Crystal	Space group	Case	Functional	Result
B-niobium pentoxide	#15	-	DFT-HSE06	electronic permittivity 5.09; lowest optical vibration at Γ 101 cm⁻¹; highest vibration at Γ, with the longitudinal shift 1005 cm⁻¹
AgGa(SeO3)2	P-3m1	-	DFT-r2SCAN	magnetic moment 0.0 μB per atom
Cs2TeI2Cl4	I4/mmm	start: r²SCAN	GW (G₀W₀@r²SCAN)	computed band gap 3.0 eV
MoNb₄Hf	#164	pair: Mo Nb	a learned potential	cost of the cheapest exchange of two atoms by a learned potential, in cells that it relaxed and DFT didn't -0.19 eV; height of the lowest other order in the smallest cells, or in any if it lies clearly below the crystal, by a learned potential, in cells that it relaxed and DFT didn't -25 meV per atom
Ti2Ru3Sb2	R3m	-	DFT-r2SCAN	density 9.08 g/cm³; cohesive energy 5.41 eV/atom
wurtzite magnesium sulfide	-	-	DFT-HSE06	computed least direct gap 4.58 eV
UBaNa₂OS₄	#44	-	DFT-r2SCAN	density 4.12 g/cm³; cohesive energy 4.58 eV/atom
SbAsO₃	#9	-	DFT-r2SCAN	electronic permittivity 4.07
Ca2TaON2	P-3m1	-	r²SCAN+rVV10	least plasma energy over polarisations 1.09 eV; share of sunlight that a flat surface absorbs 60 %; plasmonic quality −ε1/ε2 at 1550 nm 5.35; reflectance at 1550 nm 69 %; transmittance of daylight through a film 10 nm thick 53 %; contrast of the reflectance between polarisations at 1550 nm 75 points
Zn₁₀As₂S₁₃	#8	-	at 0 K, r²SCAN+rVV10	largest clamped Pockels coefficient r 13.12 pm/V; clamped n³r in the best direction 225.5 pm/V; largest clamped n³r over the permittivity along the field 21.08 pm/V
In₆Pd₆Pr	#191	-	r²SCAN+rVV10	spin polarisation of the current, negative for the minority spin 0.0 %; root-mean-square Fermi velocity 4.66 10⁵ m/s; lowest plasma frequency of any direction 3.04 eV; resistivity times mean free path 21.5 10⁻¹⁶ Ω m²; resistivity times mean free path, along the best axis 17.3 10⁻¹⁶ Ω m²; resistivity times mean free path, along the worst axis 24.5 10⁻¹⁶ Ω m²
KGeH₃ (potassium germyl)	#8	-	r²SCAN+rVV10	computed least direct gap 3.20 eV
AcCa₂HF₆	#44	-	DFT-PBEsol	formation energy -3.5 eV per atom
MgLi₆Br₆Cl₂	#225	start: r²SCAN	GW (G₀W₀@r²SCAN)	computed band gap 7.8 eV
W₃VKO₁₂	#146	-	DFT-r2SCAN	magnetic moment 0.0 μB per atom
PdH (palladium hydride)	#160	-	r²SCAN with the coupling to phonons	Sommerfeld coefficient γ in r2SCAN 2.36 mJ/(mol K²)
VS₂ (vanadium disulfide)	#164	wavelength: 633, thickness: 200	DFT-PBEsol	least plasma energy over polarisations 2.65 eV; reflectance at 633 nm 41 %; plasmonic quality −ε1/ε2 at 633 nm 0.00; lightness L* 64; redness a* 7; yellowness b* -4
Li₂BF₅	#141	-	DFT-r2SCAN	magnetic moment 0.0 μB per atom
LaSr₂P₂H	#164	-	DFT-HSE06	computed band gap 1.3 eV
GeSi₂Se₆	#1	-	DFT-r2SCAN	volume 30 Å³ per atom
Hf4AsSe3	P-6m2	-	anisotropic Eliashberg theory in r²SCAN	superconducting temperature by anisotropic Eliashberg theory in r2SCAN 1.0 K
InIr₄Sb₁₂	#204	-	DFT-r2SCAN	volume 24 Å³ per atom
Cd(OH)Cl (cadmium hydroxychloride)	#186	-	r²SCAN+rVV10	hole mass in the heaviest direction 3.31 mₑ; holes' distance to the next band at their edge 0.00 eV; electrons' least distance to the next band, among the states near their edge 1.97 eV; holes' least distance to the next band, among the states near their edge 0.00 eV; mean electron mass within the layers 0.33 mₑ
Cs4ZnGe3Cl12	R3m	-	r²SCAN+rVV10	lowest optical vibration at Γ 33 cm⁻¹; highest vibration at Γ, with the longitudinal shift 304 cm⁻¹; mean frequency of the polar vibrations 80 cm⁻¹
CsRbBr5Cl	Pmn21	-	r²SCAN+rVV10	volume 35 Å³ per atom
AlOBr (aluminum oxybromide)	#59	gap: HSE06	the Bethe-Salpeter equation (on r²SCAN's bands, from HSE06's gap)	photon energy of the first bright exciton (counted from HSE06's gap) 5.41 eV
BeZn2AsP	R3m	-	DFT-r2SCAN	formation energy -0.2 eV per atom
Cs2CuVS4	Fddd	-	DFT-HSE06	computed band gap 2.3 eV
Al₂Cu₄Pt	#166	-	DFT-r2SCAN	volume 13 Å³ per atom
BiZnO3	R-3	no spin	DFT-r2SCAN	density 7.76 g/cm³; cohesive energy 3.71 eV/atom
AuAsI₄	#5	-	DFT-r2SCAN	volume 40 Å³ per atom
K₂Sb₂B₂O₇	#164	-	r²SCAN+rVV10	magnetic moment 0.0 μB per atom